Calculated properties

Compound  Symmetry  Case  Method  Remark  Result
Fe2AgS3 (iron silver sulfide)  #14  (010) surface, d_slab = 9.2 Å  DFT (PBEsol)  doubtful: the run may have ended in a false, metastable or unconverged electronic or spin state  spin polarization near EF -6.04 %
Co-Cu compound CoCu8  #139  (001) surface, d_slab = 5.3 Å  r2SCAN+rVV10  -  spin polarization near EF -8.31 %; max. atomic spin moment ms 1.935 μ_B
Fe-Co compound FeCo7  #187  (11-20) surface, d_slab = 3.7 Å  HSE06 hybrid DFT  -  spin polarization near EF 7.72 %; max. atomic spin moment ms 3.323 μ_B
Ru-Co-Cu-Al compound Ru2CoCuAl2  #123  (110) surface, d_slab = 6.1 Å  HSE06 hybrid DFT  -  spin polarization near EF 26.45 %; max. atomic spin moment ms 1.753 μ_B
Pt-Ni-Cu compound Pt5NiCu4  #123  (110) surface, d_slab = 5.8 Å  HSE06 hybrid DFT  -  spin polarization near EF -17.05 %; max. atomic spin moment ms 1.490 μ_B
Y3NpSb4 (yttrium neptunium antimonide)  #221  -  DFT (PBEsol)  -  spin polarization near EF 84.76 %; max. atomic spin moment ms 3.577 μ_B; G_VRH 33.46 GPa; Hill Young's modulus EH 86.04 GPa; Poisson's ratio (Hill) 0.285; polycrystalline longitudinal elastic wave velocity vl 3.931 km s⁻¹
BaMnFeAs2 (barium manganese iron arsenide)  #119  (100) surface, d_slab = 7.9 Å  WC  doubtful  spin polarization near EF 2.27 %
SrMoF6 (strontium molybdenum fluoride)  #225  point defect O_F, substitution level 1/24  r2SCAN meta-GGA  -  spin polarization near EF 99.99 %; total spin magnetic moment of the cell 7 μ_B; max. atomic spin moment ms 1.263 μ_B
Sr3LaFe4O12 (strontium lanthanum iron oxide)  #229  -  r2SCAN+rVV10  doubtful  spin polarization near EF -0.74 %
Co-Cu-Al compound CoCu3Al4  #123  (110) surface, d_slab = 4.1 Å  WC  doubtful  spin polarization near EF -28.07 %
Mn-Pt-Zn compound Mn2Pt5Zn  #55  (100) surface, d_slab = 5.4 Å  HSE06 hybrid DFT  -  spin polarization near EF 4.50 %; max. atomic spin moment ms 4.462 μ_B
Pt-Ni-Cu compound PtNiCu2  #99  -  r2SCAN-L  doubtful  spin polarization near EF -23.64 %; max. atomic spin moment ms 0.346 μ_B
Heusler NbCo2Al  #225  point defect H_i[0], 32 atoms/cell  HSE06 hybrid DFT  doubtful: the average over energy may be far from the value at the Fermi level itself, and can even change the other way  spin polarization near EF 37.84 %
Rh-Ni compound Rh3Ni  #47  (110) surface, d_slab = 4.3 Å  DFT-LDA  doubtful: the smearing may have much effect on the result  spin polarization near EF -0.78 %; max. atomic spin moment ms 0.083 μ_B
Mg-Mn-Zn compound MgMnZn6  #38  (010) surface, d_slab = 4.1 Å  BEEF-vdW  doubtful  spin polarization near EF 2.00 %
Y-Co-Zn compound Y2CoZn  #123  (110) surface, d_slab = 7.2 Å  r2SCAN meta-GGA  -  spin polarization near EF -10.07 %; max. atomic spin moment ms 1.451 μ_B
modified-fluorite RuO2  -  point defect Cr_Ru, substitution level 1/8  r2SCAN meta-GGA  -  spin polarization near EF -2.09 %; max. atomic spin moment ms 2.409 μ_B
IrCoPtAl  P4mm  (110) surface, 3.9 Å film  HISS  doubtful  spin polarization near EF 14.40 %
Ir-Co-Ni-Al compound IrCo2Ni2Al5  #99  (110) surface, d_slab = 4.1 Å  DFT (PBEsol)  -  spin polarization near EF -20.63 %; max. atomic spin moment ms 0.518 μ_B
CaCoMnGe2  I-4m2  (100) surface, 5.9 Å film  r2SCAN meta-GGA  doubtful  spin polarization near EF -18.25 %
Fe-Pt-Pd-Ni compound Fe2PtPdNi2  #123  (110) surface, d_slab = 3.7 Å  DFT (PBEsol)  doubtful  spin polarization near EF -66.63 %
Ti-Co-Al compound TiCo5Al4  #123  point defect Al_Ti[0], 40 atoms/cell  r2SCAN meta-GGA  doubtful  spin polarization near EF 38.09 %
MoV4SSe9  #160  point defect Vac_V[0] (site 4 of 4), 45 atoms/cell  r2SCAN+D3(BJ)  doubtful: the run may have ended in a false, metastable or unconverged electronic or spin state  spin polarization near EF -4.46 %; total spin magnetic moment of the cell 10.62 μ_B
Co3Si (cobalt silicide)  #139  -  DFT (PBEsol)  -  spin polarization near EF -65.56 %; max. atomic spin moment ms 1.447 μ_B
La-Y-Fe-Ni compound LaY2Fe8Ni  #160  -  DFT (PBEsol)  -  spin polarization near EF -32.01 %; max. atomic spin moment ms 2.343 μ_B; LaY2Ni9–LaY2Fe9 mixing energy (R-3m endmembers as reference) 16.77 meV/atom
LaNiO3  R-3c  Na substituting for La, 1 in 8  HSE06 hybrid DFT  -  spin polarization near EF 99.99 %
La2Mn3RhP4  P-4m2  Cu substituting for Mn (site 3 of 3), 1 in 9  r2SCAN+rVV10  -  spin polarization near EF -2.64 %; max. atomic spin moment ms 3.494 μ_B
Mn2RhGa  F-43m  Sn substituting for Ga, 1 in 8  DFT (PBEsol)  not the ground state  spin polarization near EF -18.27 %; max. atomic spin moment ms 3.218 μ_B
Co2Ni2GeSi3  #42  (110) surface, d_slab = 4.4 Å  HSE06 hybrid DFT  doubtful  spin polarization near EF 5.69 %
cubic perovskite BaFeO3  -  point defect As_Fe, substitution level 1/7  r2SCAN meta-GGA  doubtful  spin polarization near EF 47.41 %
Co-Pt compound Co2Pt  -  (001)-oriented slab, roughly 11 Å in thickness, outermost Co sites occupied by Fe  HSE06 hybrid DFT  doubtful  spin polarization near EF -31.68 %
Tl2VF6 (thallium vanadium fluoride)  #225  -  r2SCAN meta-GGA  -  spin polarization near EF 100 %; max. atomic spin moment ms 0.884 μ_B